## monoclinic ordered SnTe0.5Se1.5 (Pm, monoclinic)
r2SCAN+rVV10 results
Sn phonon band center: 123 cm-1
Te phonon band center: 104 cm-1
Se phonon band center: 134 cm-1